| Formula | Space group | Case | Theory | Remark | Result |
|---|---|---|---|---|---|
| ErIr2Si2 | I4/mmm | - | MACE-MPA-0 (machine-learned potential) | - | volume 16.5 Å³/atom |
| Cs2InF5 | P4/mmm, no. 123 | - | DD-r²SCANH | - | theoretical widest gap near the Fermi level 10.80 eV; theoretical gap between filled and empty levels 10.80 eV |
| Pd8Ga2Ge | Immm | (001) surface, 11.4 Å film | DFT (PBEsol) | - | density of states within about 0.2 eV of the Fermi level 0.469 states/eV per atom |
| WMo5N6 | R32, no. 155 | V_{W}[0], 48 atoms/cell | DFT (PBEsol) | - | density of states within about 0.4 eV of the Fermi level 0.487 states/eV per atom |
| Co6Pd | I4/mmm | (100) surface, 6.3 Å film | DFT (PBEsol) | - | density of states within about 0.2 eV of the Fermi level 1.161 states/eV per atom; spin polarisation near the Fermi level -71.49 %; largest spin moment on one atom 1.931 μB |
| CaIn2PbBr6 | R3, no. 146 | Br_{In}[0] (site 2 of 2), 30 atoms/cell | DFT (r2SCAN) | - | mean outward shift of the defect site's first shell of neighbours -0.043 Å; largest shift of a host atom 0.673 Å |
| MgCdHf2Pt3 | Pm, no. 6 | - | DFT (PBEsol) | doubtful: it relaxed to a cell whose proportions differ from the given one's by over 8% | formation energy -0.78 eV/atom |
| In2AlAs3 | Pm, no. 6 | Fe_{Al} (site 1 of 2), 1/4 substitution | DFT-LDA | doubtful: the moment doesn't fit the electron count, so bands are partly filled on this k-mesh | net spin moment of the cell 3.91 μB; largest spin moment on one atom 3.039 μB |
| AuCrTe2 | R-3m, no. 166 | - | hybrid DFT (HSE06) | - | largest spin moment on one atom 3.364 μB |
| CdHgMgO3 | Cc, no. 9 | - | DFT (PBEsol) | - | energy of mixing from Hg2MgO3 and Cd2MgO3 in the Cmc21 structure -2.119 meV/atom |
| Pb7Ga2 | P-31m | - | DFT (PBEsol) | - | volume 27.7 Å³/atom |
| TaMo7 | R-3m | - | PET-OMat-S (machine-learned potential) | - | bulk modulus 242 GPa |
| Hf2ZrRhAu2Al3 | Amm2, no. 38 | (010) face, t_film = 5.8 Å | DFT (r2SCAN) | - | density of states within about 0.2 eV of the Fermi level 0.678 states/eV per atom |
| In3As2Sb | Cmc21 | (010) surface, 11.4 Å film | HISS+SOC | - | theoretical band gap 1.23 eV |
| CaSc4Ni5 | P4/mmm | (110) surface, 6.7 Å film | DFT (PBEsol) | - | density of states within about 0.2 eV of the Fermi level 0.672 states/eV per atom |
| Ba5Ag2Sn | Fmmm, no. 69 | Pd_{Ag}, 1/8 substitution | DFT (r2SCAN) | - | density of states within about 0.4 eV of the Fermi level 0.853 states/eV per atom |